- CaSnTeO6 (P312): DFT-PBEsol energy of formation -1.89 eV/atom
- PbHg3TeSe3 (Cm): DFT-r2SCAN mean electron mass 0.19 m_e